formula, case, functional, remark, result
V_As + 2H defect close to the interface of Al₂O₃ on In₀.₅Ga₀.₅As(001) with cation termination, "In₀.₅Ga₀.₅As side, 2.0 Å from interface 1, i.e. the upper (001) face of In₀.₅Ga₀.₅As with cation termination meeting Al₂O₃", HISS, one site in one model; one charge is only metastable; the passivant doesn't stay bonded at the defect; includes a wider rearrangement of the stack; its depth differs with its charge; the same calculation in HSE06 missed its lab check, (+5/+3) charge transition level above the VBM of In₀.₅Ga₀.₅As -0.30 eV; (+4/+3) charge transition level above the VBM of In₀.₅Ga₀.₅As -0.91 eV
P vacancy with added F near the interface of pseudomorphic In₀.₅Ga₀.₅As on InP(001), "InP side of interface 1, d = 2.3 Å", HSE06, one site in one model; one charge is only metastable; this method missed its lab check, (+2/+1) charge transition level above the VBM of In₀.₅Ga₀.₅As 0.57 eV